We ran r2SCAN meta-GGA on Cd4SeTe3 in Cm and found that its mean bond length at the Cd site for 4-fold coordination is 2.797 Å.
When monoclinic Cd1 Mg7 S4 Se2 Te2 in Pm is calculated with GGA-PBEsol, the mean bond length at the Cd site for 4-fold coordination is 2.593 Å and the mean bond length at the Mg site for 4-fold coordination is 2.574 Å.
When orthorhombic Cd2 Mg1 O4 Zn1 in Cmc21 is calculated with r2SCAN meta-GGA, the mean bond length at the Cd site for 4-fold coordination is 2.206 Å.